{"compound": "MgSc2Ag", "space_group": "Fm-3m", "method": "HSE", "energy of formation [eV per atom]": -0.14}
{"compound": "Sr₂LiO₆I", "space_group": "R-3", "method": "HSE06+BSE", "binding energy of the lowest direct exciton [eV]": 1.343, "refractive index at 589 nm with excitons": 1.928}
{"compound": "antifluorite magnesium silicide", "system": "-1% biaxial strain in the (001) plane", "method": "mBJ", "computed band gap [eV]": 0.53, "measured": "unstrained Mg2Si (antifluorite, Fm-3m): band gap = 0.77 eV (0 K)"}
{"compound": "InHfSc₂C", "space_group": "P4/mmm", "system": "+1.5% uniaxial strain along [110], other dimensions held", "method": "MACE-MPA-0 (machine-learned potential)", "lowest optical phonon at the zone centre (negative if imaginary) [cm⁻¹]": 77.47}
{"compound": "ordered Sn₀.₅Ge₀.₅", "space_group": "Imm2", "system": "+3.38% shear strain between [010] and [100]", "method": "GGA-PBEsol", "remark": "without LO-TO splitting", "top optical phonon [cm⁻¹]": 245}
{"compound": "LiSiNO", "space_group": "R3m", "method": "GGA-PBEsol", "lowest optical phonon at the zone centre (negative if imaginary) [cm⁻¹]": 230.2, "mean electronic relative permittivity": 3.543, "long-wavelength refractive index (mean over directions)": 1.882, "birefringence (extraordinary less ordinary index)": -0.175}
{"compound": "AlAsO4", "space_group": "I41md", "method": "GGA-PBEsol", "hole mass (harmonic mean over directions) [m_e]": 1.349, "shear modulus (Hill average) [GPa]": 134.8, "Young's modulus (Hill average) [GPa]": 335.3, "energy relative to the I-4 structure [meV/atom]": -52.90, "Poisson's ratio (Hill average)": 0.243, "longitudinal speed of sound in a polycrystal [km/s]": 8.919}
{"compound": "Al₂Au₂SSe₃", "space_group": "C2", "method": "GGA-PBEsol", "mean electronic relative permittivity": 8.635, "long-wavelength refractive index (mean over directions)": 2.939}
{"compound": "SrO₄Cl₂", "space_group": "Ccce", "method": "HSE06+D3", "computed smallest direct gap [eV]": 4.451}
{"compound": "InAl2As2Sb", "space_group": "P3m1", "method": "SevenNet-0 (machine-learned potential)", "shear modulus (Hill average) [GPa]": 20.50, "Young's modulus (Hill average) [GPa]": 54.52, "elastic constant C11 [GPa]": 82.99, "elastic constant C12 [GPa]": 39.42, "elastic constant C13 [GPa]": 36.32, "elastic constant C33 [GPa]": 90.33}
{"compound": "chalcopyrite silver aluminium sulfide", "space_group": "I-42d", "system": "at 1.5 GPa", "method": "r²SCAN+D3(BJ)", "computed band gap [eV]": 2.64, "measured": "AgAlS2 (chalcopyrite, I-42d) at ambient pressure: band gap = 3.13 eV"}
{"compound": "PtSnGe", "space_group": "F-43m", "method": "HSE", "density of states within about 0.2 eV of the Fermi level [states/eV per atom]": 0.289, "mean Fermi velocity [10⁵ m/s]": 10.24}
{"compound": "CdSbAs", "space_group": "R3m", "method": "WC", "density of states within about 0.4 eV of the Fermi level [states/eV per atom]": 0.393}
{"compound": "Zn₄BeSSe₄", "space_group": "R3m", "system": "on the lattice of BeCd4SSe4", "method": "HSE", "computed smallest direct gap [eV]": 1.862}
{"compound": "Sn₄Ni₃", "space_group": "C2/m", "method": "TPSS", "density of states within about 0.2 eV of the Fermi level [states/eV per atom]": 0.412}
{"compound": "ordered Hf₀.₅Ti₀.₅S₂", "space_group": "P-3m1", "method": "rev-vdW-DF2", "computed smallest direct gap [eV]": 0.397}